First-principles data

Crystal & System & Functional & Remark & Result \\
\hline
cluster of 5 Nb atoms on α-cristobalite SiO₂(101) terminated by 2.4 OSi(CH3)3 and 2.4 OH groups per square nanometer & lowest flat-lying form & r²SCAN+rVV10 & may include a change of the surface itself; an atom lies within the surface; the program warned about an electronic state; the flat form isn't level & r_min(Nb-Nb) within the cluster 2.32 Å; shortest distance to a surface H atom 2.12 Å; Q_Bader of the cluster 1.82 e; total Hirshfeld spin moment of the cluster 0.9 Bohr magnetons; cluster adhesion energy referenced to the unrelaxed gas-phase cluster in its supported shape (positive means bound) 2.83 eV \\
a 4-atom Nb cluster on Cu(100) & lowest flat-lying form & r²SCAN+rVV10 & - & r_min(Nb-Nb) within the cluster 2.41 Å; shortest distance to a surface Cu atom 2.58 Å; Q_Bader of the cluster 1.41 e; total Hirshfeld spin moment of the cluster 0.0 Bohr magnetons; cluster adhesion energy referenced to the unrelaxed gas-phase cluster in its supported shape (positive means bound) 10.35 eV \\
clean ZrN(100) surface with an adsorbed Nb_3 cluster & lowest flat-lying form & r²SCAN+rVV10 & - & r_min(Nb-Nb) within the cluster 2.55 Å; shortest distance to a surface N atom 2.08 Å; Q_Bader of the cluster -0.05 e; total Hirshfeld spin moment of the cluster 2.2 Bohr magnetons; cluster adhesion energy referenced to the unrelaxed gas-phase cluster in its supported shape (positive means bound) 9.86 eV \\